Simulation summary

At the PBE0-D3(BJ)/SMD//B3LYP-D4 with 12 explicit outer waters level, [RuO(H$_2$O)$_5$]²⁺ + NH$_3$ ⇌ [RuO(NH$_3$)(H$_2$O)$_4$]²⁺ + H$_2$O in water (remark: not checked against measurements, and ωB97M-V/SMD's mean absolute error on binding constants is 1.8 log units) shows a log10 of the equilibrium constant at 25 °C of 9.2. At the LC-ωPBE-D3(BJ)/SMD//B3LYP-D4 with no outer waters level, the aqueous equilibrium [Si(OH)4] + C6H6O ⇌ [Si(C6H5O)(OH)3] + H2O (ligand, in any protonation state: phenolate) (remark: not checked against measurements, and ωB97M-V/SMD's mean absolute error on binding constants is 8.1 log units) shows a log10 of the equilibrium constant at 25 °C of -3.5. According to r2SCAN-D4/SMD//B3LYP-D4 with 12 explicit outer waters, [NbO(OH)₃(H₂O)₂](aq) + NH₂OH(aq) = [NbO(NH₂OH)(OH)₃(H₂O)](aq) + H₂O (ligand, in any protonation state: hydroxylamine) (remark: not checked against measurements, and ωB97M-V/SMD's mean absolute error on binding constants is 1.8 log units) has a log10 of the equilibrium constant at 25 °C of 5.1. According to LC-ωPBE-D3(BJ)/SMD//B3LYP-D4 with no outer waters, the aqueous equilibrium [MoF5(OH)]⁻ + HF ⇌ [MoF6]⁻ + H2O (remark: not checked against measurements, and ωB97M-V/SMD's mean absolute error on binding constants is 8.1 log units) has a log10 of the equilibrium constant at 25 °C of 3.8.